Simulation summary

1. α-cristobalite SiO2(101) surface with 2.4 OSi(CH3)3 and 2.4 OH groups per nm², surface Si atom (bonded to O and 2 C, and to F of the adsorbate; 1.5 Å below the adsorbate-free surface's top heavy atom) beside reacted F2 (split into F (on Si) and CH3F (with CH3 from the slab, with no bond to the surface)), coverage 0.61 per nm²: HSE06 ΔSCF on r²SCAN+rVV10 geometries (remark: its lab check passed, but had no case like this; one of several forms of this termination; other products may be lower) Si 2p3/2 core-electron binding energy (CEBE) from the adsorbate-free substrate's vacuum level on a scale anchored to one measured line 106.99 eV, binding energy offset of the silicon 2p3/2 photoemission peak from the substrate's own peak -0.88 eV
2. Pca2_1 HfO2 (111) slab in vacuum (5 cation layers), polar axis c, with 1 × (Cl⁻ added on the positive face and H⁺ added on the negative face) per 45 Å² cell: one-shot HSE06 on r²SCAN+rVV10 orbitals and geometries (remark: this method missed its lab check; sensitive to the arrangement of H; the k-mesh can miss a band edge) IP (bulk VBM, P⁺ surface) 8.69 eV, bulk-referenced ionization potential of the negatively polarized surface 7.28 eV
3. low-density amorphous InGaZnO4 (5.24 g/cm³), O atom (neighbours In at 2.06 Å (which has 5 O), In at 2.06 Å (6 O), In at 2.14 Å (5 O), In at 2.64 Å (6 O)), defect-free, quenched sample 3, 1 eV broadening, energy scale calibrated to ZnO's measured peak: r²SCAN with half a core hole (remark: such values missed their lab check; a learned potential made the glass) onset energy of the oxygen K-edge NEXAFS spectrum at the 0.25 Mb level 531.37 eV, intensity-weighted mean energy of the O K-edge absorption (528–548 eV) 538.46 eV, energy of the 1st of 2 peaks in the oxygen K-edge X-ray absorption spectrum 533.0 eV, O K-edge photoabsorption peak location (no. 2 of 2) 539.1 eV
4. reaction Ru(dmbd)(CO)3* → Ru(CO)3* + dmbd* on Ru(0001) precovered with 7.5 NH per nm², 1.59 nm² cell, dmbd: 2,3-dimethylbutadiene: harmonic transition-state theory on RPBE//rev-vdW-DF2 (remark: a lower path may have been missed; only an estimate, as no saddle converged; may be too fast, as any rise to the separated fragments isn't counted; the reactant is unbound in this method, so this means little) log10(kf/s⁻¹) at 200 °C 12.9, log10(kf/s⁻¹) at 300 °C 13.1, log10(kf/s⁻¹) at 400 °C 13.1